Calculated properties

F(ads) layer on Si/Ti-terminated TiSi₂(131) (C54 structure with a < b < c), surface cell area 1.11 nm² | optB88-vdW//rev-vdW-DF2 (remark: not checked against measurements) | adsorbate formation energy averaged over the layer, 0.9 nm⁻², with the chemical potential set by F₂(g) -4.78 eV | adsorbate formation energy averaged over the layer, 3.6 nm⁻², with the chemical potential set by F₂(g) -4.49 eV | adsorbate formation energy averaged over the layer, 5.4 nm⁻², with the chemical potential set by F₂(g) -4.27 eV | adsorbate formation energy averaged over the layer, 7.2 nm⁻², with the chemical potential set by F₂(g) -4.15 eV | adsorbate formation energy averaged over the layer, 9.0 nm⁻², with the chemical potential set by F₂(g) -4.10 eV | adsorbate formation energy averaged over the layer, 10.9 nm⁻², with the chemical potential set by F₂(g) -4.04 eV
zinc-blende SiGe [F-43m], Ni on Si's site, an ordered alloy, net spin 1 μB at charge +1 and 2 μB at charge 0 | r2SCAN (remark: the same atoms are lower as another defect; the spin is unsure; the carrier changes its orbital on the way; such barriers missed their lab check, and real ones can be far lower) | Marcus barrier for hole capture in charge state 0 0.00 eV
pristine (101) face of TiO₂ in the anatase structure, ordered monolayer of the phosphonic acid C11H25O3P (R-PO(OH)2 → RPO3H* + H*, R = undecyl, H* on a surface anion), Γ = 2.58 molecules nm⁻², 1/cell | rev-vdW-DF2 (remark: this kind of calculation missed its lab check; such changes were mostly too negative) | vacuum level shift ΔE_vac on coating, excluding band bending -1.30 eV
gas-phase reaction NbBr5 + H2O → NbBr4(OH) + HBr | transition-state theory on ωB97M-V//PBE0-D3(BJ) (remark: not checked against measurements; the barrier from the reactants' complex may be much higher) | log10 of the effective first-order rate constant in s⁻¹ for 100 Pa of coreactant at 200 °C 0.4 | log10 of the effective first-order rate constant in s⁻¹ for 100 Pa of coreactant at 300 °C 0.8 | log10 of the effective first-order rate constant in s⁻¹ for 100 Pa of coreactant at 400 °C 1.1
TiN(001)/m-HfO₂(010)/TiN(001) (+7.5 O/nm²), N vacancy (in the electrode's outer plane; nearest its centre are O at 0.3 Å, Ti at 1.9 Å and Ti at 2.0 Å) in a stack | PBEsol on r2SCAN geometries (remark: atoms' shifts narrowly missed their lab check; one small model of the interface; includes a wider rearrangement of the stack; atoms move off their sites) | initial-state shift in the 2p binding energy of one titanium atom caused by the defect centered 2.6 Å away -0.46 eV | initial-state shift in the 1s binding energy of one nitrogen atom caused by the defect centered 2.7 Å away 0.07 eV | initial-state shift in the 2p binding energy of one titanium atom caused by the defect centered 2.8 Å away -0.04 eV | initial-state shift in the 1s binding energy of one oxygen atom caused by the defect centered 2.8 Å away 0.61 eV | defect-induced initial-state N 1s binding-energy shift for one atom 2.9 Å from the defect center (lower-valued of 2 site types at that distance) 0.06 eV | initial-state N 1s BE shift due to the defect for the atom with the higher of 2 distinct values 2.9 Å from its center 0.19 eV
six-coordinated surface site of GaF₃(011̄2), 2.01 nm² surface cell | HSE06-D3(BJ)//r2SCAN+rVV10 | valence band maximum of the slab relative to vacuum -11.43 eV | LUMO energy of the slab with respect to the vacuum level -5.40 eV
inward diffusion of Si at the Al/Sc-terminated Al3Sc(111) surface, 1.1 Si atoms/nm², from its most stable site on the surface to that up to 2.15 Å deep | BEEF-vdW on rescaled rev-vdW-DF2 geometries (remark: not checked against measurements; the saddle leads to a state with a displaced host atom) | zero-point-exclusive overall barrier height 1.01 eV
the reaction 1/2 [NiCl2]2(g) + 3 SiH3CH3(g) → NiSi2(s) + SiCl2(g) + 3 H2(g) + 3 CH4(g) | ωB97M(2) with measured sublimation enthalpies and rev-vdW-DF2's formation energy of the solid (remark: the same calculation in ωB97M-V missed its lab check) | ΔHr at 298 K -2.40 eV
Mo_Cu substitutional defect at the (101) symmetric [010]-tilt grain boundary in θ-CuAl₂, A = 0.92 nm² per solute | r2SCAN (remark: not checked against measurements; a lower structure of the clean boundary exists; the solute relaxes over 1 Å off that site) | E_seg,min (from a substitutional site in bulk CuAl₂, negative if bound) -0.26 eV
CHNH₂* fragmentation step giving NH₂* + CH* on an Rh(111) slab | r2SCAN+rVV10//rev-vdW-DF2 (remark: the same calculation in rev-vdW-DF2 missed its lab check; the slab's lower magnetic state isn't used) | reaction barrier measured from the adsorbed reactant 1.08 eV
InGaZnO₄ [P2/m], Gaᵢ, Ga and Zn ordered in rows, charge +2, spin 1/2, about Cs symmetry, nucleus: O with 1 Ga at 2.00 Å and 3 In at 2.12 to 2.21 Å, 2.12 Å from the atom with the most spin | r2SCAN on HSE06 geometries (remark: this charge is never the stable one) | oxygen-17 quadrupole coupling constant (QCC) -1.61 MHz | spin density integrated over the atom's Voronoi cell 0.060 electrons
a free-standing (011) film of 4 cation layers cut from polar orthorhombic (Pca21) ZrO2, polar axis c, with 3 H2O taken up on each face and 1 × (H⁺ taken off on the positive face and H⁺ added on the negative face) per 38 Å² cell | r2SCAN+rVV10 (remark: not checked against measurements) | mean cation Bader charge QB in cation layer 1 from the positively polarised surface 2.67 e | mean cation Bader charge QB in cation layer 2 from the positively polarised surface 2.68 e | mean cation Bader charge QB in cation layer 3 from the positively polarised surface 2.68 e | mean cation Bader charge QB in cation layer 4 from the positively polarised surface 2.67 e